First-principles data

rock-salt TiN [Fm-3m] by anisotropic Eliashberg theory in PBEsol → superconducting transition temperature from anisotropic Eliashberg theory 9.1 K; vs measured: superconducting temperature 4.8 K (fcc)